Simulation summary

When Y10Sn3Sb3 [P-62m] is calculated with r2SCAN, the ΔEf is -0.98 eV/atom.
We ran r²SCAN+U+rVV10 on HgCoCl4 [P-42c] and found that its density of states effective mass for electrons is 0.26 m₀, its conduction-band effective DOS at 300 K is 3.3e+18 cm⁻³, its energy of the next same-spin conduction band above the lowest conduction band is 1.01 eV, its energy separation to the opposite-spin conduction band minimum is 0.11 eV, its hole effective mass mh* is 2.3 m₀ and its density of states effective mass of holes is 2.4 m₀.
When InTa3Se6 [P6_3/mcm] is calculated with r²SCAN+rVV10, the mean energy of the filled selenium 4p states measured from the Fermi level is -3.40 eV.
We ran r²SCAN shifted to the HSE06 gap on PdIr2O6 [P321] and found that its zero-frequency electronic refractive index is 4.33, its electronic contribution to the dielectric constant is 18.8, its index of refraction at 589 nm is 3.80, its birefringence in the long-wavelength limit is 0.236, its birefringence at 589 nm is 0.496 and its photon energy at which the direct absorption coefficient reaches 1 μm⁻¹ is 1.13 eV.
We ran r2SCAN on La3SiO2N3 [Fmm2] and found that its O 2p orbital occupancy per atom is 4.8, its occupied O 2p band centre relative to the VBM is -3.86 eV, its N 2p orbital occupancy per atom is 4.1 and its occupied N 2p band centre relative to the VBM is -2.23 eV.
We ran r2SCAN on Rb3Cd2ZnF9 [P-3m1] and found that its average atomic basin volume of rubidium from Bader analysis is 24.1 Å^3, its average atomic basin volume of cadmium from Bader analysis is 13.6 Å^3, its average atomic basin volume of zinc from Bader analysis is 8.5 Å^3 and its average atomic basin volume of fluorine from Bader analysis is 14.6 Å^3.
When Ca6Au5As [Immm] is calculated with r2SCAN, the N(EF) is 0.41 per eV per atom.
We ran r²SCAN+U on MnNbO4 [I-4m2] and found that its interband contribution to ε2 at 3 eV is 2.8 and its interband contribution to ε2 at 5 eV is 5.6.
We ran r2SCAN on CrRu5Al4 [P4/mmm] and found that its average volume per atom is 13.2 Å3/atom.
When Sc4SbTe3 [Cmmm] is calculated with r²SCAN+rVV10, the total DOS at the Fermi energy calculated with SOC is 0.61 per eV per atom.
When Y2Pt4In3Ge [P-4m2] is calculated with r2SCAN, the Y-4d N(EF) per eV per Y atom is 0.46, the Pt-5d N(EF) per eV per Pt atom is 0.17, the In-5s N(EF) per eV per In atom is 0.037, the In-5p N(EF) per eV per In atom is 0.26, the Ge-4s N(EF) per eV per Ge atom is 0.015 and the Ge-4p N(EF) per eV per Ge atom is 0.23.
We ran r²SCAN+U on Fe2NbV3(PO4)6 [P1] and found that its energy separation between the spin-up and spin-down valence band maxima is 0.04 eV and its opposite-spin conduction band edge above the CBM is 0.01 eV.
When In3AlAs4 [P-43m] is calculated with r²SCAN+rVV10, the shear modulus G is 31.7 GPa, the tensile modulus is 81.7 GPa, the Poisson ratio is 0.29, the density ρ is 5.23 g cm⁻³, the hydrostatic bulk modulus is 64.3 GPa and the universal anisotropy is 0.65.
When AgPdBr4 [C2/c] is calculated with HSE06, the calculated minimum direct energy gap is 1.11 eV.
We ran r²SCAN+U+rVV10 on K3AgMn2Br8 [P-3m1] and found that its basal-plane hole effective mass is 1.3 m₀ and its mh* along c is 22 m₀.
We ran r2SCAN on La2MgNi3Ge4 [P-4m2] and found that its lightness (L*) is 72, its a* value is -1, its colour coordinate b* is 1 and its CIELAB chroma is 1.
We ran r²SCAN shifted to the HSE06 gap on La2Bi2O7 [P2_1] and found that its zero-frequency electronic refractive index is 2.32, its electronic contribution to the dielectric constant is 5.38, its index of refraction at 589 nm is 2.26, its birefringence in the long-wavelength limit is 0.150, its birefringence at 589 nm is 0.167 and its photon energy at which the direct absorption coefficient reaches 1 μm⁻¹ is 1.45 eV.
We ran r2SCAN on Ca4Ag3In [Pmm2] and found that its free-carrier plasma frequency is 3.63 eV, its rms electron group velocity at EF is 4.56 ×10⁵ m/s, its ρ·λ is 19.0 ×10⁻¹⁶ Ω m², its smallest principal plasma frequency is 2.96 eV, its max. plasma freq. is 4.15 eV and its resistivity–mean free path product along the best axis is 14.7 ×10⁻¹⁶ Ω m².
We ran r2SCAN on NbAuBi [I4/mmm] and found that its Bi 6p orbital occupancy per atom is 3.4 and its mean energy of the filled bismuth 6p states measured from the Fermi level is -3.25 eV.
We ran r²SCAN+rVV10 on Sn3Bi [Immm] and found that its lightness (L*) is 93, its a* value is 2, its colour coordinate b* is -2 and its CIELAB chroma is 3.
We ran r2SCAN on Pd7SnSb2Te2 [I4/mmm] and found that its optical dielectric constant (real part, 633 nm) is -15 and its imaginary part of the relative permittivity at 633 nm is 21.
When Y5Ga2Bi2 [Cmce] is calculated with r²SCAN+rVV10, the calculated energy gap is 0.00 eV.
When Ba2InF8 [P-1] is calculated with r2SCAN, the Ba 5p orbital occupancy per atom is 5.9, the occupied Ba 5p band centre relative to the VBM is -8.57 eV, the In 5s orbital occupancy per atom is 0.4, the occupied In 5s band centre relative to the VBM is -3.78 eV, the In 5p orbital occupancy per atom is 0.5 and the occupied In 5p band centre relative to the VBM is -2.29 eV.
We ran r²SCAN+rVV10 on CsCaAsS4 [P2_1/m] and found that its Ca NQCC (absolute value) is 1.65 MHz, its highest Ca NQR frequency is 0.325 MHz, its zz component of the As electric-field-gradient tensor in its principal axis system is -0.21 ×10²¹ V/m², its asymmetry parameter of the electric field gradient at As is 0.07, its As NQCC (absolute value) is 1.56 MHz and its highest As NQR frequency is 0.781 MHz.
When Sr2Sn2AsP [P4mm] is calculated with HSE06, the calculated band-gap energy (incl. SOC) is 0.00 eV.
When Ni5Pt2Ga2 [C2/m] is calculated with r2SCAN, the product of resistivity and electron mean free path along the least favourable axis is 14.6 ×10⁻¹⁶ Ω m² and the degree of spin polarization of the current is 52 %.
We ran r2SCAN on Ca3MgGa3 [Cmcm] and found that its mean Bader charge on calcium atoms is 1.34 e, its mean Bader charge on magnesium atoms is 1.18 e and its mean Bader charge on gallium atoms is -1.73 e.
When Ba3Zn2Bi2Sb2 [C2/m] is calculated with r²SCAN+rVV10, the mean Bader charge on barium atoms is 1.28 e, the mean Bader charge on zinc atoms is 0.14 e, the mean Bader charge on bismuth atoms is -1.03 e and the mean Bader charge on antimony atoms is -1.03 e.
We ran r²SCAN shifted to the HSE06 gap on EuSiF6 [R-3m] and found that its photon energy at which the direct absorption coefficient reaches 1 μm⁻¹ is 5.66 eV, its calculated absorption onset energy minus bandgap is 1.01 eV, its photon energy at which the direct absorption coefficient reaches 10 μm⁻¹ is 5.82 eV, its absorption coefficient at 589 nm from direct transitions is 0.00 per μm and its η_max of an ideal 0.5 μm thick solar cell (direct transitions only) is 0.0 %.
We ran r2SCAN on LaRh2PdB [P4/mmm] and found that its average atomic basin volume of lanthanum from Bader analysis is 18.5 Å^3, its average atomic basin volume of rhodium from Bader analysis is 17.9 Å^3, its average atomic basin volume of palladium from Bader analysis is 17.3 Å^3 and its average atomic basin volume of boron from Bader analysis is 7.3 Å^3.
We ran r²SCAN+rVV10 on La2Br5Cl [Pm] and found that its zz component of the Cl electric-field-gradient tensor in its principal axis system is -4.92 ×10²¹ V/m², its asymmetry parameter of the electric field gradient at Cl is 0.35, its Cl NQCC (absolute value) is 9.71 MHz and its highest Cl NQR frequency is 4.96 MHz.
We ran r2SCAN on La8IrGa2 [C2/m] and found that its interband contribution to ε2 at 0.5 eV is 93, its interband contribution to ε2 at 0.75 eV is 54, its interband contribution to ε2 at 1 eV is 43, its interband contribution to ε2 at 1.25 eV is 39, its interband contribution to ε2 at 1.5 eV is 34 and its interband contribution to ε2 at 2 eV is 25.